compound, space group, theory, VRH shear modulus G [GPa], E_VRH [GPa], single-crystal elastic constant C11 [GPa], single-crystal elastic constant C12 [GPa], single-crystal elastic constant C13 [GPa], single-crystal elastic constant C33 [GPa]
YNiBi, P63/mmc, DFT-PBEsol, 29.27, 78.94, 148.9, 110.6, 59.10, 89.01